| Crystal | Symmetry | System | Functional | Remark | Calculated band gap [eV] | experiment |
|---|---|---|---|---|---|---|
| HfZrCu2Si4 | P4mm | +2% biaxial strain in the (001) plane, other dimensions held | PBE | - | 0.00 | - |
| Ta₆CN₂ | P312, #149 | - | LAK | - | 0.00 | - |
| Y₂HfTiO₇ | Cm, #8 | - | HSEsol | - | 4.34 | - |
| CoPtPdZn | Pmm2 | +1% biaxial strain in the (100) plane | PBE | - | 0.00 | - |
| CuPt-ordered Ga₀.₅Al₀.₅As | R3m, #160 | - | HSE06@PBE | - | 1.37 | - |
| rock-salt LaSe | Fm-3m | at 1.5 GPa | PBE | - | 0.00 | LaSe (NaCl type, Fm-3m) at ambient pressure: band gap 0 eV (a metal, no gap) |
| Li₂ScSbS₄ | C2/m, #12 | - | r²SCAN | - | 1.32 | - |
| ferroelectric orthorhombic HfO₂ | - | -1.2% biaxial strain in the (001) plane | PBE | - | 4.44 | HfO2 (phase not stated): band gap 6.0 eV (gate oxide) |
| PbGeSSe | Pmc2₁, #26 | - | LAK | doubtful: it relaxed to a cell whose proportions differ from the given one's by over 8% | 1.34 | - |
| AlSb | F-43m | -1.5% uniaxial strain along [001] | PBE | - | 1.05 | unstrained AlSb (sphalerite, F-43m): band gap 1.6 eV (298 K) |
| TiSi₂O₆ | C2, #5 | - | GW (G0W0 from PBE) | - | 7.22 | - |
| Na₆AsPS₄Se₄ | P1, #1 | +1% biaxial strain in the (001) plane, other dimensions held | GLLB-SC | - | 2.24 | - |
| GeSSe | - | nanosheet | HSE06 | doubtful: the step to a band edge, which was taken from another method's bands, may not hold here | 0.70 | - |
| HfGeO₄ | Cmmm, #65 | - | PBE0@PBE | - | 3.97 | - |
| WSeTe | P6₃mc, #186 | - | GW (G0W0 from PBE) | - | 1.10 | - |
| Mg₃Cu₂P₂S | P4/mmm, #123 | - | optB86b-vdW | - | 0.00 | - |
| Li₄TiO₄ | Cmcm, #63 | -0.5% uniaxial strain along [001] | HSE03 | - | 6.09 | - |
| Ge₅Si | Imm2, #44 | - | LDA | - | 0.49 | - |
| GeF₂ | P2₁2₁2₁, #19 | - | HSE06@PBE | - | 5.17 | - |
| Hf₂ZrO₆ | Immm, #71 | - | SCAN | - | 4.02 | - |
| Al4PAs3 | Pmm2 | +3% biaxial strain in the (001) plane | r²SCAN+D3(BJ) | - | 1.47 | - |
| Ba₃ReH₇ | P6₃/mmc, #194 | - | PBEsol | - | 0.32 | - |
| CdI2-type HfSe₂ | - | +1.5% biaxial strain in the (0001) plane | r²SCAN+rVV10 | - | 0.87 | unstrained HfSe2 (P-3m1): band gap 1.1 eV |
| ordered Zn₁.₅Mg₁.₅N₂ | P2/m, #10 | - | r²SCAN | - | 1.33 | - |